Computed values

[DFT (PBE)] Cs2MnF6 (caesium hexafluoromanganate(IV)) in Fm-3m: volume = 22 Å³/atom
[r2SCAN+rVV10] 1T-titanium(IV) telluride in P-3m1, freestanding sheet, 4 layers thick: density of states within about 0.2 eV of the Fermi level = 0.411 states/eV per atom
[HSE06@PBE] rock salt aluminium nitride: calculated widest gap near the Fermi level = 5.981 eV, calculated gap between filled and empty levels = 5.981 eV; vs experiment: AlN (2H wurtzite, P63mc): band gap = 6.3 eV (direct)
[DFT (PBE)] Hf2S (dihafnium sulfide) in P63/mmc, (10-10) face, slab thickness = 11.7 Å: work function = 4.0 eV
[r2SCAN meta-GGA] rock salt lead monotelluride in Fm-3m, Bi incorporated on the Pb sublattice, 1/16 substitution (remark: doubtful: it includes the strain energy of another functional's geometry): substitution energy = 1.2 eV
[DFT (PBEsol)] Bi2O2Se (bismuth oxyselenide) in I4/mmm, (101) face, slab thickness = 3.7 Å: mean distance to the nearest neighbour = 2.277 Å, distance between the film's outermost nuclei = 1.965 Å, shortest distance between two atoms = 2.114 Å
[PET-MAD-S 1.6+D3(BJ) (machine-learned potential)] AlGaB2N4 in Amm2: volume = 8 Å³/atom
[DFT (PBE)] (11-20)-oriented ordered Mg0.5Zn0.5O surface in P3m1, slab thickness = 8.2 Å: surface energy = 1.1 J/m2
[DFT (PBE)] 15R-SiC in R3m, N substituting for C (site 2 of 5), 1 in 20: lattice constant a = 3.091 Å, lattice constant c = 37.85 Å, mean distance from the doped site to its 4 nearest neighbours = 1.930 Å, change in volume per atom = -0.471 %
[AM05] 2H-AuAlO2 in P63/mmc, (11-20) surface, 5.9 Å film (remark: doubtful: it includes the strain energy of another functional's geometry): surface energy = 1.7 J/m2
[DFT-LDA] Al2PAs in R3m, (11-20) surface, 13.8 Å film: electron affinity = 4.7 eV
[rSCAN] cubic calcium zirconium trioxide, Nb incorporated on the Zr sublattice, 25% Nb substitution (remark: doubtful: the moment doesn't fit the electron count, so bands are partly filled on this k-mesh): net spin moment of the cell = 0.719 μB, largest spin moment on one atom = 0.344 μB
[r2SCAN+D3(BJ)] VTiW2S5Te3 in Cm: density = 6.755 g/cm³, mean distance to the nearest neighbour = 2.461 Å, lattice constant a = 25.80 Å, lattice constant b = 3.340 Å, lattice constant c = 5.811 Å, β of the conventional cell = 97.56 °
[PBE+D3(BJ)] Pt3SSe5 in Cm, freestanding sheet, 2 layers thick: cleavage energy = 0.7 J/m2
[MACE-MPA-0 (machine-learned potential)] ordered Sn0.5Si0.5 in F-43m: bulk modulus = 70 GPa
[SevenNet-0 (machine-learned potential)] SnZrLaKO6 in I4/mmm: energy of formation = -2.7 eV/atom